Computed values

Q: What does DFT (r2SCAN) give for cleavage through a sheet of As on Cu sites in the (111) plane of Cu [Fm-3m] (4.52 As per nm² or 1 per 4 primitive cells of the plane, neutral cell, cut between atomic planes 2.06 Å apart) (remark: not checked against measurements)?
A: The change in the rigid work of separation per As atom (from the pure crystal's) is -1.21 eV, the peak traction (in rigid separation) is 16.5 GPa and the relative change in the peak traction (from the pure crystal's) is -26.0 %.